First-principles data

1. a-In–Ga–Zn–O with cation ratio In:Ga:Zn = 5:1:3, Ga atom (bonded to 4 O; 3.25 Å from the defect) at an O vacancy holding one H (charge -1; as H on metal; the missing O was bonded to 2 In, 1 Ga and 1 Zn; nearest metals Ga at 1.8 Å, In at 2.1 Å, In at 2.2 Å, Zn at 2.2 Å and In at 3.5 Å): LAK on r2SCAN geometries (remark: such values missed their lab check; a learned potential made the glass; it may ionize in a larger cell; metals trap two of the electrons, and in HSE06 such forms are almost never as stable as charge +1) NQCC C_Q for Ga-71 13.3 MHz
2. a-In–Ga–Zn–O with cation ratio In:Ga:Zn = 3:1:1, Ga atom (bonded to 4 O; 3.91 Å from the defect) at an O vacancy holding two H (charge 0; as two H on metals; the missing O was bonded to 3 In and 1 Zn; nearest metals In at 2.1 Å, In at 2.1 Å, Zn at 2.3 Å, In at 2.5 Å and Zn at 2.9 Å): LAK on r2SCAN geometries (remark: such values missed their lab check; a learned potential made the glass) NQCC C_Q for Ga-71 -8.2 MHz
3. amorphous InGaO_x (In/Ga = 1/5), Ga atom (bonded to 4 O; to 5 O without the defect; 3.68 Å from the defect) at an O vacancy (charge +2; the missing O was bonded to 1 In and 2 Ga; nearest metals Ga at 2.1 Å, Ga at 2.3 Å, In at 2.4 Å, Ga at 3.1 Å and Ga at 3.2 Å): LAK on r2SCAN geometries (remark: such values missed their lab check; a learned potential made the glass; includes a lasting rearrangement of the glass) NQCC C_Q for Ga-71 19.5 MHz
4. a-In–Ga–Zn–O with cation ratio In:Ga:Zn = 1:3:2, Ga atom (bonded to 5 O; 2.69 Å from the defect) at interstitial H (charge -1; as a hydroxyl; nearest metals Ga at 2.4 Å, Ga at 2.7 Å, Ga at 2.7 Å, In at 2.7 Å and In at 2.8 Å): LAK on r2SCAN geometries (remark: such values missed their lab check; a learned potential made the glass; metals trap two of the electrons, and in HSE06 such forms are almost never as stable as charge +1) NQCC C_Q for Ga-71 -14.3 MHz
5. amorphous Ga2O3, Ga atom (with a share of the trapped electrons; neighbours O at 1.90 and 1.95 Å; H at 1.68 Å; nearest metal Ga at 2.47 Å; 1.2 Å from the defect) at an O vacancy with one H 2.4 Å away (charge -1; as H on metal; the missing O was bonded to 4 Ga; the metals nearest to the vacant site are Ga at 1.2 Å, Ga at 1.5 Å, Ga at 3.2 Å, Ga at 3.4 Å and Ga at 3.4 Å): HSE06 on r2SCAN geometries (remark: such values missed their lab check; a learned potential made the glass; metals trap two of the electrons) NQCC C_Q for Ga-71 -26.9 MHz, electric field gradient asymmetry parameter 0.75
6. a-In–Ga–Zn–O with cation ratio In:Ga:Zn = 1:4:1, Ga atom (bonded to 4 O at 1.81 to 1.91 Å), defect-free, quenched sample 5: DFT (r2SCAN) (remark: such values missed their lab check; a learned potential made the glass) NQCC C_Q for Ga-71 19.0 MHz, electric field gradient asymmetry parameter 0.65
7. amorphous GaZnO_x (Ga/Zn = 2/1), Ga atom (neighbours O at 1.82, 1.86 and 1.91 Å; H at 1.61 Å; nearest metal Ga at 3.06 Å; 1.61 Å from the defect) at an O vacancy with one H 3.6 Å away (charge -1; as H on metal; the missing O was bonded to 2 Ga and 1 Zn; the metals nearest to the vacant site are Ga at 1.5 Å, Ga at 1.6 Å, Zn at 2.1 Å, Ga at 3.2 Å and Ga at 3.2 Å): LAK on r2SCAN geometries (remark: such values missed their lab check; a learned potential made the glass; metals trap two of the electrons; includes a lasting rearrangement of the glass) NQCC C_Q for Ga-71 -13.1 MHz, electric field gradient asymmetry parameter 0.51
8. amorphous GaZnO_x (Ga/Zn = 5/1), Ga atom (neighbours O at 1.95, 1.98, 2.07, 2.12 and 2.13 Å; H at 1.71 Å; nearest metal Ga at 2.69 Å; 1.71 Å from the defect) at an O vacancy holding two H (charge 0; as two H on metals; the missing O was bonded to 3 Ga; nearest metals Ga at 1.7 Å, Ga at 1.9 Å, Ga at 2.1 Å, Zn at 2.9 Å and Ga at 3.0 Å): DFT (r2SCAN) (remark: such values missed their lab check; a learned potential made the glass) NQCC C_Q for Ga-71 17.9 MHz, electric field gradient asymmetry parameter 0.87
9. amorphous InGaO_x (In/Ga = 1/2), Ga atom (bonded to 5 O; 2.63 Å from the defect) at an O vacancy (charge 0; the missing O was bonded to 2 Ga; nearest metals Ga at 1.6 Å, Ga at 1.7 Å, Ga at 2.6 Å, In at 3.3 Å and In at 3.5 Å): LAK on r2SCAN geometries (remark: such values missed their lab check; a learned potential made the glass) NQCC C_Q for Ga-71 17.1 MHz
10. a-In–Ga–Zn–O with cation ratio In:Ga:Zn = 2:3:1, Ga atom (bonded to 5 O; 3.33 Å from the defect) at interstitial H (charge -1; as H on metal; nearest metals Ga at 1.9 Å, Ga at 2.0 Å, In at 2.0 Å, Zn at 2.6 Å and In at 3.3 Å): HSE06 on r2SCAN geometries (remark: such values missed their lab check; a learned potential made the glass; usually not the lowest form at this charge) NQCC C_Q for Ga-71 14.3 MHz
11. amorphous In-Ga-Zn oxide (In:Ga:Zn = 2:1:1), Ga atom (bonded to 5 O; 3.51 Å from the defect) at an O vacancy (charge +2; the missing O was bonded to 2 Ga and 1 Zn; nearest metals Ga at 1.8 Å, Zn at 1.9 Å, Ga at 2.7 Å, Ga at 2.7 Å and Ga at 3.4 Å): LAK on r2SCAN geometries (remark: such values missed their lab check; a learned potential made the glass) NQCC C_Q for Ga-71 8.9 MHz
12. amorphous InGaO_x (In/Ga = 2/1), Ga atom (bonded to 5 O at 1.84 to 2.16 Å), defect-free, quenched sample 6: HSE06 on r2SCAN geometries (remark: such values missed their lab check; a learned potential made the glass) NQCC C_Q for Ga-71 17.7 MHz
13. amorphous InGaZnO4 (cooled at 3 K/ps), Ga atom (bonded to 4 O; 3.67 Å from the defect) at an O vacancy (charge +2; the missing O was bonded to 1 In, 1 Ga and 1 Zn; nearest metals In at 2.1 Å, Ga at 2.4 Å, Zn at 2.7 Å, Ga at 3.6 Å and Ga at 3.7 Å): HSE06 on r2SCAN geometries (remark: such values missed their lab check; a learned potential made the glass; includes a lasting rearrangement of the glass; the sign means little, as η is near 1) NQCC C_Q for Ga-71 -20.2 MHz
14. amorphous GaZnO_x (Ga/Zn = 1/5), Ga atom (bonded to 4 O; 3.16 Å from the defect) at an O vacancy (charge 0; the missing O was bonded to 1 Ga and 3 Zn; nearest metals Zn at 1.6 Å, Ga at 1.6 Å, Zn at 2.4 Å, Zn at 2.4 Å and Ga at 3.2 Å): HSE06 on r2SCAN geometries (remark: such values missed their lab check; a learned potential made the glass) NQCC C_Q for Ga-71 15.6 MHz
15. a-In–Ga–Zn–O with cation ratio In:Ga:Zn = 1:1:2, Ga atom (bonded to 5 O; 3.56 Å from the defect) at interstitial H (charge -1; as H on metal; nearest metals Zn at 1.7 Å, Ga at 1.7 Å, Zn at 2.6 Å, Ga at 3.2 Å and In at 3.3 Å): HSE06 on r2SCAN geometries (remark: such values missed their lab check; a learned potential made the glass; usually not the lowest form at this charge; includes a lasting rearrangement of the glass) NQCC C_Q for Ga-71 -3.9 MHz
16. amorphous In-Ga-Zn oxide (In:Ga:Zn = 3:2:1), Ga atom (bonded to 4 O at 1.83 to 1.90 Å), defect-free, quenched sample 6: HSE06 on r2SCAN geometries (remark: such values missed their lab check; a learned potential made the glass) NQCC C_Q for Ga-71 17.1 MHz